Computed values

NaCl-type YSe by PBEsol → density 6.050 g/cm³, mean distance to the nearest neighbour 2.845 Å, lattice constant a 5.691 Å, mean distance from the Y site to its 6 nearest neighbours 2.845 Å [measured: a = 5.71 Å (rock-salt)]
Mg3N (P6_322, #182) by MACE-MPA-0 (machine-learned potential) → formation energy -0.28 eV/atom